Computed values

HSE06 gives trigonal PbMn$_{2}$SeTe$_{2}$ in No. 156 (remark: not the ground state) a net magnetic moment μ of 1.7 μB per atom. LDA gives cubic Mn$_{7}$Ni in No. 229 a net magnetic moment μ of 0.2 μB per atom. rMS-RPBEl predicts that cubic HfMnCoRh in No. 216 has a net magnetic moment μ of 1.3 μB per atom. r²SCAN predicts that VO2 in Pa-3 (on the lattice of SnO2) has a net magnetic moment μ of 0.3 μB per atom. optPBE-vdW gives tetragonal FeNi$_{4}$PdSb in No. 123 (on the lattice of FePt4PdSb) a net magnetic moment μ of 0.0 μB per atom. PBEsol gives Sr2CoWO6 (strontium cobalt tungstate) in I4/m a net magnetic moment μ of 0.3 μB per atom. MS-B86bl predicts that orthorhombic MnFe$_{2}$Si$_{3}$ in No. 65 has a net magnetic moment μ of 0.8 μB per atom. PBEsol predicts that RuZn in Pm-3m (remark: doubtful) has a net magnetic moment μ of 0.4 μB per atom. PBEsol predicts that alpha-Sr2VO4 in I4/mmm (-1% biaxial strain in the (100) plane) has a net magnetic moment μ of 0.1 μB per atom. AM05+SOC gives Mn3Si in Fm-3m (remark: doubtful) a net magnetic moment μ of 0.3 μB per atom. SOGGA11 gives triclinic Mg$_{2}$MnN$_{3}$ in No. 2 (-1% uniaxial strain along [001]) a net magnetic moment μ of 0.0 μB per atom. HSE06 predicts that cubic CrZn in No. 221 has a net magnetic moment μ of 0.0 μB per atom. PBEsol+SOC gives rhombohedral CoNi$_{4}$ in No. 166 (-1.2% uniaxial strain along [0001]) a net magnetic moment μ of 0.8 μB per atom. mBEEF predicts that an atomically thin sheet of H$_{2}$CoO$_{2}$ (spins parallel) has a net magnetic moment μ of 0.6 μB per atom. MS-PBEl gives Cs2LiCrBr6 in P-3m1 (spins parallel) a net magnetic moment μ of 0.3 μB per atom. PBEsol predicts that rhombohedral K$_{2}$FeRuO$_{6}$ in No. 160 (-1% uniaxial strain along [0001]) has a net magnetic moment μ of 0.1 μB per atom. optB86b-vdW predicts that trigonal Nb$_{3}$Mn$_{5}$Co$_{3}$Zn in No. 156 has a net magnetic moment μ of 0.2 μB per atom. PBEsol+SOC predicts that Fe2Co2Sn in R-3m has a net magnetic moment μ of 1.6 μB per atom. HSE06 gives trigonal TiReS$_{4}$ in No. 164 (at 3 GPa) a net magnetic moment μ of 0.1 μB per atom. PBEsol predicts that VPd3 in Pm-3m (spins up-up-down-down) has a net magnetic moment μ of 0.0 μB per atom. r²SCAN predicts that rhombohedral PbIrF$_{6}$ in No. 148 has a net magnetic moment μ of 0.1 μB per atom. r²SCAN predicts that cubic Mo$_{4}$GaTe$_{4}$Se$_{4}$ in No. 216 (+0.75% biaxial strain in the (001) plane) has a net magnetic moment μ of 0.1 μB per atom. LDA predicts that cubic Laves phase ScCo$_{2}$ (on the lattice of UCo2) has a net magnetic moment μ of 0.0 μB per atom. r²SCAN predicts that Fe5CoAl2 in Pbam (on the lattice of Fe5CoGa2) has a net magnetic moment μ of 1.8 μB per atom. HSE06 gives Hf2CrIr in P4/mmm a net magnetic moment μ of 0.2 μB per atom. PBEsol gives rhombohedral CrNi$_{3}$Te$_{4}$ in No. 160 (spins parallel) a net magnetic moment μ of 0.1 μB per atom. AM05 predicts that orthorhombic Mn$_{2}$CoSi$_{3}$ in No. 65 (remark: not the ground state) has a net magnetic moment μ of 0.6 μB per atom. LDA (VWN) predicts that cubic TiFe$_{2}$Ga in No. 225 has a net magnetic moment μ of 0.2 μB per atom. PBEsol gives monoclinic EuNi$_{2}$In$_{2}$ in No. 12 a net magnetic moment μ of 1.4 μB per atom. HSE06 predicts that monoclinic MnS$_{6}$F$_{2}$ in No. 12 (-3.6% biaxial strain in the (010) plane) has a net magnetic moment μ of 0.6 μB per atom. r²SCAN predicts that tetragonal Hf$_{5}$MoCo$_{4}$ in No. 123 (+1.5% shear strain between [100] and [001]) has a net magnetic moment μ of 0.3 μB per atom. HSE06 gives tetragonal Rb$_{2}$MoOCl$_{5}$ in No. 107 (+1% biaxial strain in the (110) plane) a net magnetic moment μ of 0.1 μB per atom.